With r²SCAN, we obtain for a neutral Hf vacancy (site 1 of 2) in a sheet of Hf3PtS8 (36-atom cell, from the pure elements) a defect formation energy of 10.10 eV.